## DyPm2Rb3O6 (space group C2/m)
r2SCAN results
m_h at 8° to [100]: 2.2 mₑ
m*_h,b: 2.6 mₑ
m* of holes at 8° from the normal to (001): 4.6 mₑ

## Na2SnB2O6 (space group R-3)
r2SCAN results
hole effective mass in the ab plane: 3.6 mₑ
c-axis hole mass m_h,c: 14 mₑ

## ReAg2Br6 (space group R-3)
r²SCAN+rVV10 results
hole effective mass in the ab plane: 2.4 mₑ
c-axis hole mass m_h,c: 6.4 mₑ

## BaSrCuO3 (space group Imm2)
r2SCAN results
m*_h,b: 0.25 mₑ